Compound & Space group & System & observed & Theory & Remark & Result \\
\hline
TiW$_2$ intermetallic & Cmmm, orthorhombic & (010) face, 6.7-Å-thick slab & - & rev-vdW-DF2 & doubtful: it includes the strain energy of another functional's geometry & specific surface energy 3.02 J/m2 \\
NbNiSi & F-43m & (110) surface, 4.0 Å film & - & PBEsol & - & specific surface energy 2.24 J/m2 \\
InGa5Se6 & - & sheet & - & PBE0@PBE & doubtful & conduction band minimum below the vacuum level 3.17 eV \\
VBiP$_2$Br$_2$ & Pm, monoclinic & two-dimensional (2D) nanosheet, 2-layer & - & r2SCAN & - & highest spin moment of any atom 0.840 Bohr magnetons \\
calcium zinc nitride (Ca$_2$ZnN$_2$) & I4/mmm, tetragonal & (100) face, 8.9-Å-thick slab & - & LDA & doubtful: it includes the strain energy of another functional's geometry & specific surface energy 1.53 J/m2 \\
titanium tantalum niobium carbide (TiTaNbC$_3$) & I4mm, tetragonal & neutral carbon vacancy (next to 1 Nb, 1 Ta and 4 Ti), 30-atom supercell & - & r2SCAN & - & avg. 1NN radial relaxation around the defect (+ outward, − inward) 0.127 Å; max. displacement of host atoms 0.161 Å \\
Cr & - & (001) film, about 10 Å thick, with Mn for the outermost Cr & - & r2SCAN & doubtful & work function φ 3.77 eV \\
CoAg intermetallic & R$\bar{3}$m, rhombohedral & (11$\bar{2}$0) face, 5.3-Å-thick slab & - & PBEsol & - & avg. NN distance r$_{NN}$ 2.437 Å; distance between the top and bottom atomic planes of the slab 4.230 Å; shortest interatomic distance 2.275 Å \\
MgLaGa intermetallic & P31m, trigonal & neutral gallium vacancy (next to 6 La and 3 Mg), 27-atom supercell & - & PBEsol & - & D(E) averaged from about 0.4 eV below to about 0.4 eV above E$_F$ 0.662 states/eV per atom \\
hafnium carbide (Hf$_8$C$_5$) & R$\bar{3}$m, rhombohedral & titanium-for-hafnium substitution (3-fold site), substitution level 1/16 & - & r2SCAN & - & ΔE$_{sub}$ 0.10 eV \\
white tin (elemental tin) & - & (101) face, 22.7-Å-thick slab & Sn (I41/amd): mean surface energy 0.685 J/m² (in Sn vapour, wire stretching) & PBE & - & specific surface energy 0.42 J/m2 \\
CoAuAl$_3$ intermetallic & P3m1, trigonal & (11$\bar{2}$0) face, 6.1-Å-thick slab & - & PBE & doubtful: it includes the strain energy of another functional's geometry & specific surface energy 1.52 J/m2 \\